DFT results

When the saddle point for the gas-phase Si(CH₃)₄ + HCOOH → Si(CH₃)₃(OCHO) + CH₄ protonolysis reaction (singlet path) is calculated with ωB97X-D3(BJ), the magnitude of the imaginary frequency is 1076 cm-1, the Si-H distance (additional bond between the two reactants) is 2.06 Å, the Si-H Mayer bond order (additional bond between the two reactants) is 0.12 and the total Hirshfeld charge on the first reactant's atoms is 0.17 e. We ran ωB97X-D3(BJ) on the transition state of the gas-phase reaction Ru(cyclo[CHCHCHCHN])(EtCp) + Si(OH)(NH2)3 → Ru(cyclo[CHCHCHCHN])(OSi(NH2)3) + EtCpH (singlet path; second reactant: a molecular model of a silanol on nitride; surface modeled: silicon nitride; EtCpH: 1-ethylcyclopentadiene) (remark: another of the model's groups binds in the highest saddle, which may lie too low) and found that its magnitude of the imaginary frequency is 1375 cm-1, its Ru-N distance (additional bond between the two reactants) is 2.16 Å, its Ru-N Mayer bond order (additional bond between the two reactants) is 0.46 and its total Hirshfeld charge on the first reactant's atoms is -0.01 e. When the TS of the ligand exchange NbCl₅(g) + Al(C₂H₅)₃(g) → Nb(C₂H₅)Cl₄(g) + Al(C₂H₅)₂Cl(g) (singlet path, step 2 of 2) is calculated with ωB97X-D3(BJ), the magnitude of the imaginary frequency is 52 cm-1 and the total Hirshfeld charge on the first reactant's atoms is -0.09 e. When the transition state of the gas-phase reaction Hf(CH3O)(MeCp)2(CH3) + C6H5OH → Hf(OC6H5)(CH3O)(MeCp)(CH3) + MeCpH (singlet path; second reactant: a molecular model of a phenolic hydroxyl; surface modeled: an oxidised carbon mask, or a resist; MeCpH: 1-methylcyclopentadiene) is calculated with ωB97X-D3(BJ), the magnitude of the imaginary frequency is 1222 cm-1 and the total Hirshfeld charge on the first reactant's atoms is -0.02 e.